{"formula": "(0 1 0) orthorhombic ordered NiGe0.5Si0.5 surface", "sg": "Pmc21, #26", "case": "16.9 Å film", "xc": "GGA-PBEsol", "density of states within about 0.2 eV of the Fermi level [states/eV per atom]": 0.425}